- gaseous BI2⁺, singlet, cation of: boron diiodide: ωB97X-D3(BJ) harmonic frequency 1 of 4 (lowest to highest) 234 cm⁻¹, harmonic frequency 2 of 4 (lowest to highest) 235 cm⁻¹, harmonic frequency 3 of 4 (lowest to highest) 236 cm⁻¹, harmonic frequency 4 of 4 (lowest to highest) 1121 cm⁻¹